Calculated properties

formula  system  method  remark  result
cubic Ni(100) on top of TiO$_{2}$(112) (I4$_{1}$/amd)  -  r2SCAN+rVV10  -  shortest distance across 1.90 Å; interface dipole -0.34 eV
TiO$_{2}$(110) (P4$_{2}$/mnm) on hexagonal TlInS$_{2}$(0001)  -  r2SCAN+rVV10 with HSE06 band edges  -  valence offset (film less substrate) -2.76 eV; conduction offset (film less substrate) -0.17 eV
TaSn2 on InGaP2(001)  -  r²SCAN  -  interface energy 0.73 J/m²
cubic ScPd$_{3}$(100) on top of cubic BaNbO$_{3}$(100)  -  r2SCAN+rVV10  -  work of separation 2.46 J/m²; shortest distance across 2.26 Å; contact potential 2.28 eV
BePd contact on GaN(000$\bar{1}$)  -  r²SCAN  -  interface energy 0.93 J/m²
tetragonal ZnGa$_{2}$S$_{4}$(100) on orthorhombic AlInN$_{2}$(010) [wurtzite (10-10)]  -  r2SCAN+rVV10 with HSE06 band edges  -  valence offset (film less substrate) -0.11 eV; conduction offset (film less substrate) 0.94 eV
ZrPt$_{3}$ contact on InGaP$_{2}$(001)  -  r2SCAN with HSE06 band edges  this method failed its lab check  electron barrier 0.80 eV; hole barrier 0.93 eV
HfSe$_{2}$ homobilayer  -  r2SCAN+rVV10  -  normal stiffness 57.9 GPa/nm; shear stiffness 17.0 GPa/nm; gap between the layers' outermost nuclei 3.109 Å
tetragonal ZnSnP$_{2}$(110) on cubic InP(110)  -  r2SCAN+rVV10  not checked against measurements  valence offset (film less substrate) 0.09 eV; conduction offset (film less substrate) 0.33 eV
V$_{2}$Ga$_{5}$ contact on 6H-SiC(0001)  -  r2SCAN with HSE06 band edges  this method failed its lab check  electron barrier 1.09 eV; hole barrier 1.82 eV
Tm$_{2}$O$_{3}$/1L MoS$_{2}$  -  dielectric-dependent PBE0  a learned potential made the glass; this method failed its lab check; 4f levels left out  theoretical insulator gap 5.656 eV
C2/m MgV2O6(001) on Fd-3m C(111)  -  r2SCAN+rVV10  -  shortest distance across 1.40 Å
cubic ErSb(100) on top of trigonal ZrS$_{2}$(0001)  -  r2SCAN+rVV10  this method failed a lab check: work of separation  work of separation 0.53 J/m²
P63/mmc Tc(10-10) on Pnma GeS(100)  -  r2SCAN+rVV10 with HSE06 band edges  this method failed a lab check: a barrier's change between two metals on one substrate  electron barrier 0.63 eV; hole barrier 1.06 eV
IrTi on a HfO$_{2}$ substrate  -  r²SCAN  a learned potential made the glass; this method failed a lab check: effective work function on HfO₂  effective work function 3.881 eV
tetragonal Mo$_{2}$B(001) on top of SiO$_{2}$(001) (I$\bar{4}$2d)  -  r2SCAN+rVV10  -  shortest distance across 2.06 Å; interface dipole -1.80 eV
Sb incorporated on Ge or Si sites at the boundary between the Ge layer and the underlying Si(001)  at a coverage of 1.69 × 10¹⁴ atoms cm⁻²  HSE  -  segregation energy (from the interior of Si) 0.03 eV; segregation energy (from the interior of Ge) -0.15 eV; partition energy (inside Ge less inside Si) 0.18 eV
largely disordered NiTa on an Al$_{2}$O$_{3}$ substrate  -  r²SCAN  a learned potential made the glass; this method failed its lab check  effective work function 3.729 eV
Ni$_{4}$B$_{3}$ contact on Ge(110)  -  r2SCAN with HSE06 band edges  this method failed its lab check  electron barrier 0.54 eV; hole barrier 0.11 eV
Ti$_{3}$Mo on a ZrO$_{2}$ substrate  -  r²SCAN  a learned potential made the glass  work function of the parted electrode 3.672 eV; unrelaxed work of separation 4.285 J/m²
tetragonal ZrSiSe(001) on top of trigonal PbSb$_{2}$O$_{6}$(10$\bar{1}$2)  -  r2SCAN+rVV10  -  shortest distance across 2.16 Å; interface dipole 0.27 eV
Ru(0001)/NaF(110) (rock salt structure) interface  -  r2SCAN+rVV10  -  spacing 2.46 Å
orthorhombic ScGe$_{2}$(010) on top of cubic SnTe(110)  -  r2SCAN+rVV10  -  shortest distance across 2.84 Å; interface dipole -1.48 eV
monolayer SnS stacked on monolayer Cu$_{2}$WS$_{4}$  -  r2SCAN+rVV10  -  binding energy 15.21 meV/Å²; spacing 3.212 Å; interface dipole -0.111 eV
substitutional Ga at the SiO$_{2}$/Si(001) interface, Si site, rough interface model  at a coverage of 0.42 × 10¹⁴ atoms cm⁻²  r²SCAN  includes band bending; an idealized interface; this method failed its lab check  potential step from the dopant (rise of SiO2's bands against Si's) 0.30 eV
Nb$_{3}$Au contact on SiGe(001)  -  r2SCAN with HSE06 band edges  this method failed its lab check  electron barrier 0.49 eV; hole barrier 0.54 eV
I-42d AgGaS2(101) on I-42d CuAlSe2(101)  -  HSE  not checked against measurements  valence offset (film less substrate) -0.66 eV; conduction offset (film less substrate) -0.69 eV
Fm-3m HfC(100) on Cmc21 BaZnF4(010)  -  r2SCAN+rVV10  -  shortest distance across 2.21 Å; interface dipole 1.27 eV
S occupying the Si site at the SiO$_{2}$/Si(110) boundary, graded model  at a coverage of 1.59 × 10¹⁴ atoms cm⁻²  HSE  another sort of site lies lower; energies inside the oxide are probably several eV too high; a lone dopant may differ; an idealized interface; this method failed its lab check  energy relative to the main interface site (in place of Si, in the interior of Si) 1.49 eV; energy relative to the main interface site (in place of Si, in the first atomic layer of Si) 0.00 eV; energy relative to the main interface site (in place of O, in the interface) -1.95 eV; energy relative to the main interface site (in place of Si, in the interior of SiO2) 7.99 eV
TiTe contact on ZnO(0001)  -  r2SCAN with HSE06 band edges  this method failed its lab check  electron barrier -0.23 eV; hole barrier 2.73 eV
CdNb on a HfO$_{2}$ substrate  -  r²SCAN  a learned potential made the glass  work function of the parted electrode 3.793 eV; unrelaxed work of separation 0.938 J/m²
RuTa on a HfSiO$_{4}$ substrate  -  r2SCAN with HSE06 band edges  a learned potential made the glass; doubtful  hole barrier 4.514 eV